Calculated properties

Q: What does r²SCAN on HSE06 geometries give for a Mn–S defect pair (Mn_Ga–S_N) in wurtzite gallium nitride (P6_3mc) (charge 0, spin 5/2, about Cs symmetry, nucleus: Ga with 4 N at 1.90 to 1.96 Å, 3.22 Å from the atom with the most spin, mean of 2 alike) (remark: the isotropic part lacks core polarization; in a test radical the isotropic part was over 25% off the all-electron value)?
A: The isotropic hf interaction constant a of ⁶⁹Ga is 14.6 MHz and the axial hyperfine coupling constant b of ⁶⁹Ga (with A∥ = a + 2b) is 0.71 MHz.

Task: estimate the r²SCAN on HSE06 geometries result for a N–Li defect pair (N_O–Li_i) in β-gallium oxide (charge +1, spin 1/2, on the O site with 3 Ga at a mean 1.87 Å, about C1 symmetry, nucleus: Ga with 3 O at 1.83 to 1.86 Å and 1 N at 1.89 Å, 1.89 Å from the atom with the most spin) (remark: the isotropic part lacks core polarization; in a test radical the isotropic part was over 25% off the all-electron value).
Answer: isotropic hf interaction constant a of ⁶⁹Ga -132 MHz and axial hyperfine coupling constant b of ⁶⁹Ga (with A∥ = a + 2b) 3.15 MHz